| Formula | Space group | System | Method | Remark | Mean Fermi velocity [×10⁵ m/s] |
|---|---|---|---|---|---|
| SrAl2Ge2 | P-3m1 | r2SCAN structure | r²SCAN | its Fermi surface is small, so slight doping could change this greatly; it has a gap, or nearly one, in some functional, so may be no metal | 3.61 |
| strontium triarsenide (SrAs3) | C2/m | crystal structure from r²SCAN, lattice constants ordered c < b < a | LAK | without dispersion, so weakly bound layers or chains may lie too far apart; its Fermi surface is small, so slight doping could change this greatly | 3.28 |
| BaPtAs | P213 | r2SCAN structure | r²SCAN | without dispersion, so weakly bound layers or chains may lie too far apart | 3.11 |
| YNiAl2 | Cmcm | r²SCAN geometry, a < c < b setting | r²SCAN | - | 5.56 |
| fluorite-type scandium dihydride | Fm-3m | r2SCAN-relaxed structure | r²SCAN | - | 6.06 |
| YNi4P2 | P42/mnm | r2SCAN-relaxed structure | GGA-PBEsol | - | 2.38 |
| YIrSi | Pnma | after r2SCAN structural relaxation, unit cell with b < a < c | GGA-PBEsol | - | 3.87 |
| Ca3TlN | Pm-3m | r2SCAN-relaxed structure | GGA-PBEsol | - | 4.39 |
| α-MgPd3 | I4/mmm | r2SCAN structure | HSE | - | 6.74 |
| 1T-TiTe2 | P-3m1 | r2SCAN structure | r²SCAN | without dispersion, so weakly bound layers or chains may lie too far apart; the lattice has imaginary phonons at 295 K in one or more functionals | 4.45 |
| B2 LuPd | - | r2SCAN-relaxed structure | r2SCAN + SOC | - | 8.60 |
| YAgSn | P63mc | r2SCAN-relaxed structure | LAK | - | 5.54 |
| LaCu2 | P6/mmm | r2SCAN-relaxed structure | LAK | - | 6.39 |
| MoCoB | Pnma | after r2SCAN structural relaxation, unit cell with b < a < c | r2SCAN + SOC | - | 2.66 |
| Ti6Si2B | P-62m | r2SCAN structure | HSE | - | 4.18 |
| Pd5GaAs | P4/mmm | r2SCAN structure | LAK | - | 7.26 |
| Cr2B | I4/mcm | r2SCAN structure | GGA-PBEsol | the lattice has imaginary phonons at 295 K in one or more functionals | 3.01 |
| YPt2In | P63/mmc | r2SCAN-relaxed structure | LAK | - | 6.31 |
| Ba2Pd | Pnma | r2SCAN structure, axes b < a < c | r²SCAN | - | 3.24 |
| LuZn3 | Pnma | after r2SCAN structural relaxation, unit cell with b < a < c | HSE | - | 6.54 |
| YAgPb | P-62m | r2SCAN structure | r2SCAN + SOC | - | 3.58 |
| Ni13In9 | C2/m | r2SCAN structure, axes b < c < a | HSE | - | 4.99 |
| Pd13Ga5 | C2/m | r2SCAN-relaxed structure, b < c < a | GGA-PBEsol | - | 5.50 |
| La2IrIn8 | P4/mmm | r2SCAN-relaxed structure | GGA-PBEsol | - | 7.03 |
| Li2PtGa | F-43m | r2SCAN-relaxed structure | HSE | - | 11.2 |
| fluorite-type PtGa2 | - | r2SCAN-relaxed structure | HSE | - | 13.4 |
| HfAg | P4/nmm | r2SCAN-relaxed structure | GGA-PBEsol | - | 5.37 |
| YNiAl3 | Pnma | r2SCAN structure, axes b < a < c | LAK | - | 5.22 |
| PbPt2O4 | P-1 | r2SCAN-optimized geometry with lattice parameters a < b < c | LAK | - | 4.31 |
| Li4Sr3Sb4 | Immm | r2SCAN structure, axes a < b < c | LAK | without dispersion, so weakly bound layers or chains may lie too far apart; its Fermi surface is small, so slight doping could change this greatly | 3.45 |
| epsilon-titanium hydride | I4/mmm | r2SCAN-relaxed structure | r²SCAN | - | 3.32 |
| ditantalum nitride (Ta2N) | P-31m | r2SCAN-relaxed structure | r²SCAN | - | 5.47 |